{"formula": "wurtzite carborundum", "case": "initialized in the wurtzite phase", "xc": "non-SCC DFTB (tight binding)", "ΔE relative to R3m [meV atom⁻¹]": 8.99}
{"formula": "4H-zinc(II) sulfide", "xc": "DFT-LDA", "ΔE relative to R3m [meV atom⁻¹]": 0.02}